With optB88-vdW//rev-vdW-DF2, we obtain for the decomposition of surface-bound CH3CHCH2 to surface-bound CH2CHCH2 and H on Rh(111) with 9.9 coadsorbed CO per nm² (1.01 nm² surface supercell) (remark: the same calculation in rev-vdW-DF2 missed its lab check on clean surfaces' barriers) a barrier height from the adsorbed reactant to the transition state of 0.41 eV, a reverse activation energy relative to the separately adsorbed products of 0.58 eV and a difference in gas-referenced transition-state energy between the covered and clean surfaces (covered − clean) of 0.92 eV. With RPBE//rev-vdW-DF2, we obtain for HCOO(ads) → HCO(ads) + O(ads) on the Ru(10-15) surface (remark: a much lower path may exist) a barrier height from the adsorbed reactant to the transition state of 1.64 eV. Calculations on the reaction Mo(PhEt)2* → Mo(cyclo[C(CHCH3)CHCHCHCHCH])(PhEt)* + H* on Mo(110) precovered with 4.6 O per nm² (1.75 nm² cell, PhEt: ethylbenzene) with r2SCAN+rVV10//rev-vdW-DF2 (remark: the same calculation in rev-vdW-DF2 missed its lab check on clean surfaces' barriers) yield a barrier height from the adsorbed reactant to the transition state of 0.24 eV and a difference in gas-referenced transition-state energy between the covered and clean surfaces (covered − clean) of 0.21 eV. With optB88-vdW//rev-vdW-DF2, we obtain for the reaction Ta(C2H5)Br4* → Ta(C2H4)Br4* + H* on Al-terminated Al3Ta(110) (remark: the same calculation in rev-vdW-DF2 missed its lab check; the barrier may be too low, as DFT didn't follow the whole path) a barrier height from the adsorbed reactant to the transition state of 0.56 eV. With optB88-vdW//rev-vdW-DF2, we obtain for F atom transfer from adsorbed SiF4 to the Si-terminated TaSi2(10-12) surface, leaving SiF3* (remark: the same calculation in rev-vdW-DF2 missed its lab check) a barrier height from the adsorbed reactant to the transition state of 0.63 eV and a transition-state energy referenced to the vapor-phase reactant of 0.33 eV. Calculations on the reaction CHOH* → CH* + OH* on Al/Sc-terminated Al3Sc(111) with rev-vdW-DF2 (remark: this method missed its lab check) yield a barrier height from the adsorbed reactant to the transition state of 0.38 eV. Calculations on the reaction Ir(cyclo[CCH2CH2CHCHCH2CH2CH])* → Ir* + cyclo[CCH2CH2CHCHCH2CH2CH]* on Ir(111) precovered with 3.9 C per nm² (1.03 nm² surface supercell) with optB88-vdW//rev-vdW-DF2 (remark: the same calculation in rev-vdW-DF2 missed its lab check on clean surfaces' barriers; the layer rearranges into a higher form than its reference, and a lower one may exist; the search may have missed a lower arrangement of the layer; a lower path may have been missed; DFT didn't follow the whole path) yield a barrier height from the adsorbed reactant to the transition state of 2.29 eV and a reverse activation energy relative to the separately adsorbed products of 0.68 eV. With RPBE//rev-vdW-DF2, we obtain for F transfer from adsorbed SiClF2 to the Si/Ti-terminated C54-TiSi2(131) surface (unit cell with a < b < c) to give SiClF* and F* a barrier height from the adsorbed reactant to the transition state of 0.40 eV. With r2SCAN+rVV10//rev-vdW-DF2, we obtain for H atom transfer from adsorbed AlH2(CH3) to the Al-terminated Al3Ti(110) surface, leaving AlH(CH3)* (remark: the same calculation in rev-vdW-DF2 missed its lab check) a barrier height from the adsorbed reactant to the transition state of 0.43 eV and a transition-state energy referenced to the vapor-phase reactant of -1.78 eV. Calculations on the reaction CHCCHCHC* → CCHCHC* + CH* on Mo/Si-terminated tetragonal MoSi2(110) with r2SCAN+rVV10//rev-vdW-DF2 (remark: the same calculation in rev-vdW-DF2 missed its lab check) yield a barrier height from the adsorbed reactant to the transition state of 1.38 eV. Calculations on the surface reaction CH2CH_ads → CH2_ads + CH_ads over Co(0001) with r2SCAN+rVV10//rev-vdW-DF2 (remark: the same calculation in rev-vdW-DF2 missed its lab check) yield a barrier height from the adsorbed reactant to the transition state of 0.89 eV. With r2SCAN+rVV10//rev-vdW-DF2, we obtain for CNH* → NH* + C* on Al-terminated γ-TiAl(110) (remark: the same calculation in rev-vdW-DF2 missed its lab check; the slab's lower magnetic state isn't used) a barrier height from the adsorbed reactant to the transition state of 0.66 eV. Calculations on SiH2N(C(CH3)(NCH(CH3)2))(CH(CH3)2)* → iPr-amd* + SiH2* on Cu(111) (iPr-amd: N,N'-diisopropylacetamidinate) with r2SCAN+rVV10//rev-vdW-DF2 (remark: the same calculation in rev-vdW-DF2 missed its lab check) yield a barrier height from the adsorbed reactant to the transition state of 0.64 eV. Calculations on the reaction SiCl3OH* → SiCl2OH* + Cl* on Si-terminated tetragonal WSi2(112) with RPBE//rev-vdW-DF2 (remark: the reactant is unbound in this method, so this means little) yield a barrier height from the adsorbed reactant to the transition state of 0.79 eV. With RPBE//rev-vdW-DF2, we obtain for the reaction Ni(iPr-amd)* → Ni* + iPr-amd* on Ni/Si-terminated NiSi(111) (iPr-amd: N,N'-diisopropylacetamidinate) (remark: DFT didn't follow the whole path) a barrier height from the adsorbed reactant to the transition state of 1.37 eV. Calculations on the reaction AlH(Cp)* → AlH* + (Cp)* on Al/Ir-terminated IrAl(110) with rev-vdW-DF2 (remark: this method missed its lab check; only an estimate, as no saddle converged) yield a barrier height from the adsorbed reactant to the transition state of 0.76 eV.